Formula; Symmetry; System; Functional; Valence band maximum below the vacuum level [eV]
(001)-oriented CuMgP surface; P4/nmm; thickness t = 12.2 Å; DFT-HSE06; 3.32
Na2AgCl3; Immm; (100) surface, 7.9 Å film; DFT-PBEsol; 5.38